First-principles data

LuRh3Tl2 [#164] by DFT-r2SCAN => bulk modulus 148 GPa
Na3AgCu2O6 [#2] by r2SCAN+rVV10 => bulk modulus 76 GPa
LuIr3B2 [P6/mmm] by DFT-r2SCAN => bulk modulus 271 GPa
KAu2BiP2 [#15] by r2SCAN+rVV10 => bulk modulus 51 GPa
NpCo2Al [#225] by DFT-r2SCAN => bulk modulus 127 GPa
KMgP [#194], ISPIN = 1 by DFT-r2SCAN => bulk modulus 31 GPa
LiCa2Si2 [#127] by DFT-r2SCAN => bulk modulus 43 GPa
TiCrGe [P-62m] by DFT-PBE => bulk modulus 138 GPa
NbRe2B6 [#63] by DFT-r2SCAN => bulk modulus 315 GPa
VReB [#63] by DFT-PBE => bulk modulus 310 GPa
TcSb [P63/mmc] by DFT-r2SCAN => bulk modulus 159 GPa
La2Zn17 [#166] by DFT-PBE => bulk modulus 76 GPa